Formula  Space group  System  Functional  Remark  Work function [eV]
CuGe2As3 (0 1 0) surface  No. 9  11.9 Å thick  DFT-PBEsol  -  4.58
VTiC2 (11-20) surface  No. 194  6.0 Å thick  DFT-PBEsol  -  3.82
Ge2Te3  R-3m  sheet, 1 layer  DFT (LDA)  -  5.05
Al2Ru3TaTi4 (1 1 0) surface  No. 99  8.5 Å thick  DFT-HSE06  -  4.54
AlZn5Ag4 (1 1 0) surface  No. 123  7.9 Å thick  HISS  -  4.28
ZnCaBa  -  film with its surfaces parallel to the (100) planes, thickness ≈ 14 Å, indices referred to the ordered cell, Sr substituted for the outermost Ca  vdW-DF3-opt2  -  2.94
ordered IrIn0.5Ga0.5 (1 1 0) surface  No. 123  12.6 Å thick  r²SCAN+SOC  -  4.85
Pd7Sc3 (1 0 0) surface  No. 12  14.1 Å thick  HSE12s  -  3.67
Cu2PSe4 (1 0 1) surface  No. 121  14.5 Å thick  MS-B86bl  -  5.28
ReOF2  -  v_Re⁰ center in a sheet, 32-atom supercell  DFT-HSE06  doubtful  7.40
CrCs2F6  -  film with its surfaces parallel to the (110) planes, approximately 13 Å thick  DFT-PBEsol  -  5.64
AlCaF6 (0 0 1) surface  No. 225  8.1 Å thick  r²SCAN-L  -  9.37
PtBa6As2 (0 1 0) surface  No. 12  6.9 Å thick  DFT-r2SCAN  -  2.18
full-Heusler SnNi2Ti (1 1 0) surface  -  8.5 Å thick  WC  -  4.16
AuYMg2 (1 1 0) surface  No. 63  12.1 Å thick  BEEF-vdW  -  3.91
Al2CuRu3 (11-20) surface  No. 164  8.4 Å thick  WC  -  4.70
V2TaN (0 1 0) surface  No. 12  8.7 Å thick  DFT-r2SCAN  -  4.40
GaIr2YCa (0 1 0) surface  No. 44  8.6 Å thick  DFT-PBEsol  -  3.59
AuYSi  -  film with its surfaces parallel to the (001) planes, thickness ≈ 12 Å, indices referred to the ordered cell, La substituted for the outermost Y  DFT-r2SCAN  -  2.48
fluorite PaO2 (3 1 1) surface  -  8.1 Å thick  r²SCAN+D4  -  2.89
Ga2MnMg6  -  film with its surfaces parallel to the (10-10) planes, thickness ≈ 14 Å, indices referred to the ordered cell, Sn substituted for the outermost Ga  HSE12s  doubtful  3.97
Ga4ZnMn5 (1 1 0) surface  No. 123  7.6 Å thick  HSE03  -  4.17
Pd5S2  C2/c  (001) surface, 10.7 Å film  DFT-PBEsol  -  5.12
AgSbGa2S5  No. 156  2D sheet, number of layers: 1  DFT (LDA)  doubtful  4.33